First-principles data

Task: estimate the GGA-PBEsol result for a (010) slab of Cu₃Co in C2/m (3.7 Å thin film).
Answer: density of states within about 0.2 eV of the Fermi level 0.760 states/eV per atom, spin polarisation near the Fermi level -57.38 % and largest spin moment on one atom 1.775 μB

Task: estimate the GGA-PBEsol result for Mg3Pd4In2 in P-3m1.
Answer: density of states within about 0.4 eV of the Fermi level 0.373 states/eV per atom

Q: What does r²SCAN give for a (10-10)-oriented film of ZnTi₂N (slab thickness of about 13 Å)?
A: The density of states within about 0.2 eV of the Fermi level is 0.633 states/eV per atom.

Q: What does OFR2 give for Bi substituting for Si in UOs2Si2 in Fmmm (1 in 16)?
A: The density of states within about 0.4 eV of the Fermi level is 0.731 states/eV per atom, the spin polarisation near the Fermi level is 1.86 %, the net spin moment of the cell is 0.246 μB and the largest spin moment on one atom is 1.993 μB.

Q: What does HSE give for a (010) slab of CdLiCsO₂ in P-1 (22.5 Å thin film)?
A: The surface energy is 0.5 J/m2.

Task: estimate the GGA-PBEsol result for a Ta-for-vanadium substitution (Ta_V) in vanadium monoselenide in Cmcm (substitution level 1/16) (remark: doubtful: the moment doesn't fit the electron count, so bands are partly filled on this k-mesh).
Answer: calculated gap between filled and empty levels 0.000 eV

Q: What does r²SCAN give for CoAg₂Ba₂O₂Se₂ in I4/mmm?
A: The net moment is 0.3 μB/atom.

Task: estimate the MS0 result for a Tl-for-Hg substitution (Tl_Hg) in zincblende mercury selenide (substitution level 1/16) (remark: doubtful: it includes the strain energy of another functional's geometry).
Answer: substitution energy 0.3 eV

Task: estimate the GGA-PBEsol result for Ga₄Nb₂Ti in I4/mmm (remark: without LO-TO splitting).
Answer: top optical phonon 324 cm-1

Task: estimate the r²SCAN result for CuAgCo₂ in I4/mmm.
Answer: lattice constant a 3.575 Å, lattice constant c 8.017 Å, density 9.375 g/cm³, mean distance to the nearest neighbour 2.528 Å and shortest distance between two atoms 2.528 Å

Q: What does GGA-PBEsol give for a (110)-oriented film of InZnSr₄ (roughly 8 Å in thickness, outermost In sites occupied by Cd)?
A: The mean distance to the nearest neighbour is 3.319 Å, the height between the outermost atoms is 5.647 Å and the distance from a replaced site to the nearest atom of the rest of the film is 3.323 Å.

Q: What does LDA give for a Cd-for-Hg substitution (Cd_Hg) in HHgOF in P2₁2₁2₁ (substitution level 1/8) (remark: doubtful: it includes the strain energy of another functional's geometry)?
A: The substitution energy is -1.8 eV.